Computed values

## α-cristobalite SiO₂(101) slab with single (Q3) silanols at a coverage of 4.9 nm⁻², C atom (in C2H7GaN; bonded to 2 H, C and Ga) of the adsorbed product of the step O-GaEt2* + NH3 → O-GaEt(NH2)* + C2H6 (earlier: GaEt3 binds at O-H and loses Et as C2H6), areal coverage of 0.61 per square nanometer
PBEsol ΔSCF on r2SCAN+rVV10 geometries results
remark: its lab check passed, but had no case like this; the product may have lower forms
EB(C 1s) (adsorbate-free surface E_vac = 0, calibrated to one experimental line): 290.05 eV

## fluorinated (001)-oriented m-HfO₂ slab with 7.6 bridge-bonded F atoms per nm², C atom (bonded to 2 C and N) of intact adsorbed aniline, areal coverage of 0.95 per square nanometer
HSE06 ΔSCF on r2SCAN+rVV10 geometries results
remark: its lab check passed, but had no case like this; one of several forms of this termination; the surface is metastable, as it has a lower form
EB(C 1s) (adsorbate-free surface E_vac = 0, calibrated to one experimental line): 291.46 eV

## clean (1̄11) face of ZrO₂ in the monoclinic phase, C atom (bonded to 3 H and C; one of 2 alike) of intact adsorbed acetone, areal coverage of 0.75 per square nanometer
HSE06 ΔSCF on r2SCAN+rVV10 geometries results
remark: its lab check passed, but had no case like this; a bond of the surface opens
EB(C 1s) (adsorbate-free surface E_vac = 0, calibrated to one experimental line): 289.45 eV

## uncovered (100) face of copper, C atom (in C2H5Zn; bonded to 3 H and C) of the adsorbed product of the step ZnEt2 → ZnEt* + Et*, areal coverage of 0.99 per square nanometer
PBEsol ΔSCF on r2SCAN+rVV10 geometries results
remark: its lab check passed, but had no case like this; the product may have lower forms
binding energy of the C 1s photoemission line (zero at the Fermi level, calibrated using one measured line): 284.38 eV

## uncovered (110) face of molybdenum, C atom (bonded to H and 2 C, and to Mo of the surface) of intact adsorbed HfCp(NMe2)3, areal coverage of 0.89 per square nanometer
PBEsol ΔSCF on r2SCAN+rVV10 geometries results
remark: its lab check passed, but had no case like this; partly dissociated, with a bond stretched by over 18%
binding energy of the C 1s photoemission line (zero at the Fermi level, calibrated using one measured line): 284.30 eV